We ran r²SCAN, from the optical spectrum on Dy$_{2}$S$_{6}$Sc$_{3}$ (space group C2/c, No. 15) and found that its plasma frequency of the Drude term is 3.95 eV.

When CaMgCu (space group Pnma) is calculated with r²SCAN+rVV10, from the optical spectrum, the plasma frequency of the Drude term is 4.69 eV.

When Ga$_{2}$Nb$_{3}$ (space group P4/mbm, No. 127) is calculated with r²SCAN, from the optical spectrum, the plasma frequency of the Drude term is 3.71 eV.

When Cu$_{2}$Si$_{2}$Th (space group I4/mmm, No. 139) is calculated with r²SCAN, from the optical spectrum, the plasma frequency of the Drude term is 3.72 eV.

When AgClF$_{2}$Rb (space group I4/mcm, No. 140) is calculated with r²SCAN+rVV10, from the optical spectrum, the plasma frequency of the Drude term is 2.41 eV.

We ran PBEsol, from the optical spectrum on Mg$_{2}$Pd$_{2}$Sn (space group R-3m, No. 166) (wavelength: 633, thickness: 10) and found that its plasma frequency of the Drude term is 6.64 eV.

When Sb$_{4}$Sn$_{5}$Te$_{3}$ (space group P3m1, No. 156) is calculated with r²SCAN+rVV10, from the optical spectrum, the plasma frequency of the Drude term is 4.25 eV.

When MgPdZn$_{2}$ (space group Fm-3m, No. 225) is calculated with r²SCAN, from the optical spectrum, the plasma frequency of the Drude term is 8.56 eV.

When RuSiZr (space group P-62m, No. 189) (wavelength: 633, thickness: 10) is calculated with r²SCAN, from the optical spectrum, the plasma frequency of the Drude term is 4.05 eV.

We ran r²SCAN, from the optical spectrum on AlMgSi (space group Pnma, No. 62) and found that its plasma frequency of the Drude term is 5.72 eV.

When AlB$_{4}$Mg$_{6}$Ti (space group P-6m2, No. 187) is calculated with r²SCAN, from the optical spectrum, the plasma frequency of the Drude term is 5.45 eV.

When CuIn$_{3}$PtSn (space group Pmm2, No. 25) (wavelength: 900, thickness: 10) is calculated with PBEsol, from the optical spectrum, the plasma frequency of the Drude term is 6.44 eV.

When C$_{6}$ClKNa (space group R3m, No. 160) is calculated with r²SCAN+rVV10, from the optical spectrum, the plasma frequency of the Drude term is 4.11 eV.

When InMgPd$_{2}$ (space group Fm-3m, No. 225) is calculated with r²SCAN, from the optical spectrum, the plasma frequency of the Drude term is 8.02 eV.

We ran r²SCAN, from the optical spectrum on pyrite-type As$_{2}$Pd and found that its plasma frequency of the Drude term is 2.04 eV.

When Ga$_{2}$Pd$_{4}$SrY (space group P-6m2, No. 187) (wavelength: 800, thickness: 10) is calculated with PBEsol, from the optical spectrum, the plasma frequency of the Drude term is 5.14 eV.

When CuSe (space group Pmmn, No. 59) is calculated with r²SCAN+rVV10, from the optical spectrum, the plasma frequency of the Drude term is 5.19 eV.

When GaMgZn (space group Imm2, No. 44) (wavelength: 300, thickness: 10) is calculated with PBEsol, from the optical spectrum, the plasma frequency of the Drude term is 9.20 eV.

When Ga$_{2}$Ta$_{3}$ (space group P4/mbm, No. 127) is calculated with r²SCAN+rVV10, from the optical spectrum, the plasma frequency of the Drude term is 3.93 eV.

When Li$_{4}$S$_{5}$Y$_{3}$ (space group R-3m, No. 166) is calculated with r²SCAN+rVV10, from the optical spectrum, the plasma frequency of the Drude term is 3.37 eV.

When AlMg$_{2}$Ru$_{2}$ (space group I4/mmm, No. 139) (wavelength: 633, thickness: 10) is calculated with PBEsol, from the optical spectrum, the plasma frequency of the Drude term is 4.87 eV.

We ran r²SCAN, from the optical spectrum on GaPd$_{2}$Sb (space group Pmn2$_{1}$, No. 31) and found that its plasma frequency of the Drude term is 4.54 eV.

We ran r²SCAN+rVV10, from the optical spectrum on Ba4Hg2Te3 (space group P-3m1) and found that its plasma frequency of the Drude term is 1.86 eV.

When CoPSc (space group Pnma, No. 62) is calculated with r²SCAN, from the optical spectrum, the plasma frequency of the Drude term is 1.68 eV.

We ran r²SCAN, from the optical spectrum on Rh2B (space group Pnma) and found that its plasma frequency of the Drude term is 3.28 eV.

When CaLi$_{2}$Sn$_{2}$ (space group I4/mmm, No. 139) (wavelength: 633, thickness: 10) is calculated with PBE, from the optical spectrum, the plasma frequency of the Drude term is 4.33 eV.

We ran r²SCAN+rVV10, from the optical spectrum on Ba$_{2}$Bi$_{3}$ (space group Immm, No. 71) and found that its plasma frequency of the Drude term is 3.72 eV.

When C$_{7}$PSr$_{2}$ (space group P-1, No. 2) (wavelength: 633, thickness: 10) is calculated with r²SCAN, from the optical spectrum, the plasma frequency of the Drude term is 3.31 eV.

When CuInPd$_{2}$ (space group I4/mmm, No. 139) is calculated with r²SCAN, from the optical spectrum, the plasma frequency of the Drude term is 7.07 eV.

We ran PBEsol, from the optical spectrum on Ca$_{2}$MgTl$_{3}$ (space group P-3m1, No. 164) (wavelength: 555, thickness: 10) and found that its plasma frequency of the Drude term is 6.62 eV.

When CaPd$_{2}$Y (space group Fm-3m, No. 225) is calculated with r²SCAN, from the optical spectrum, the plasma frequency of the Drude term is 5.79 eV.

We ran r²SCAN+rVV10, from the optical spectrum on GaOY (space group P4/nmm, No. 129) and found that its plasma frequency of the Drude term is 6.61 eV.